Calculated properties

Calculations on gaseous P(NCO)3 (name: tris(isocyanato)phosphine) with ωB97X-D3(BJ) yield a P-N distance (center to ligand) of 1.695 Å and a N-P-N angle of 98 degrees.